First-principles data

Compound & Space group & Theory & Result \\
\hline
Tl$_3$LaTb$_2$Se$_6$ & C2/m & r2SCAN+rVV10 & nearest neighbours (Tb–Se) 2.88 Å; nearest neighbours (La–Se) 2.99 Å; nearest neighbours (Tl–Se) 3.25 Å \\
Yb2Ru3Ga10 & P4/mbm & DFT (r2SCAN) & net magnetic moment 0.00 μB per atom \\
Li8CuN3 & C2/m & DFT (r2SCAN) & mean electron effective mass 0.32 electron masses \\
rubidium difluoroiodate & Pca2$_1$ & r2SCAN+SOC & valence spin splitting 27 meV; conduction spin splitting 8 meV; conduction spin splitting coefficient α 0.14 eV Å \\
LaPdAg & P$\bar{6}$2m & DFT (r2SCAN) & mean Bader basin volume (La) 22.3 Å³; mean Bader basin volume (Pd) 23.5 Å³; mean Bader basin volume (Ag) 22.7 Å³ \\
FrK$_3$H$_4$ & I4/mmm & hybrid DFT (HSE06) & calculated band gap 3.30 eV \\
Y$_8$SiTe$_4$S$_3$ & R$\bar{3}$m & r2SCAN+rVV10 & mean Bader basin volume (Y) 16.3 Å³; mean Bader basin volume (Si) 33.5 Å³; mean Bader basin volume (Te) 39.1 Å³; mean Bader basin volume (S) 28.3 Å³ \\
RbCu$_2$I$_2$Br & P2$_1$/m & r2SCAN+rVV10 & quadrupole coupling size (Cu) 8.76 MHz; highest NQR line (Cu) 4.46 MHz; field gradient Vzz (Br) -15.3 ×10²¹ V/m²; field gradient's asymmetry (Br) 0.75; quadrupole coupling size (Br) 114 MHz; highest NQR line (Br) 62.2 MHz \\
BaBiCuSe$_3$ & P2$_1$/m & r2SCAN+rVV10 shifted to the HSE06 gap & refractive index at long wavelengths 2.92; electronic permittivity 8.50; refractive index at 589 nm 3.32; birefringence at long wavelengths 0.130; birefringence at 589 nm 0.313; onset of direct absorption at 1 per μm 2.15 eV \\
iron orthoniobate & C2/m & r2SCAN+U & formation energy -2.47 eV per atom \\
Rb$_6$Au$_3$BrCl$_2$ & C2/m & r2SCAN+rVV10 & electrons per atom (filled shells, Cl 3p) 5.8; band centre from the valence band top (filled shells, Cl 3p) -2.02 eV \\
Tl3VCl7 & Cm & r2SCAN+U+rVV10 shifted to the HSE06 gap & refractive index at 589 nm (at 5° from c) 1.66; refractive index at 589 nm (along b) 1.82; refractive index at 589 nm (nearly perpendicular to the bc plane) 2.36 \\